First-principles data

Hf₂Ru₃Sb₂(011̄2) (space group R3m), a half-occupied layer of Ru termination above 2 Hf, from the bulk band edges; r2SCAN; electron affinity 2.85 eV